According to r2SCAN, a dilute B solute on C's site in Nb3GaC (Cmcm) (remark: with a chemical potential of -1.79 eV for the replaced atom) has a solution energy referenced to the solute's elemental chemical potential of -1.33 eV. At the r2SCAN+rVV10 with HSE06 band edges level, Si on Ga's site in Ag2Ga2TeSe3 (C2) (in the growth that favours it most) shows a defect formation energy at mid-gap of 0.54 eV.